1. C₆NbTi₅ (space group C2/m, #12): r²SCAN clean-limit coherence length (r2SCAN) 5130 nm, clean-limit London penetration depth (r2SCAN) 49 nm, λ⟨ω²⟩ (r2SCAN) 1019 meV², logarithmically averaged phonon energy ħω_log 45.3 meV
2. Ho₃S₆Tm₂ (space group C2/m, #12): r²SCAN clean-limit coherence length (r2SCAN) 1650 nm, clean-limit London penetration depth (r2SCAN) 51 nm, λ⟨ω²⟩ (r2SCAN) 180 meV², ω_log (r2SCAN) 15.5 meV
3. Bi₂La (space group Pnnm, #58): r²SCAN clean-limit coherence length (r2SCAN) 1967 nm, clean-limit London penetration depth (r2SCAN) 50 nm, twice the first moment of the Eliashberg function α²F(ω) 37 meV², ω_log (r2SCAN) 7.7 meV
4. AuHo (space group Cmcm, #63): r²SCAN clean-limit coherence length (r2SCAN) 4072 nm, clean-limit London penetration depth (r2SCAN) 58 nm, twice the first moment of the Eliashberg function α²F(ω) 40 meV², ω_log (r2SCAN) 7.8 meV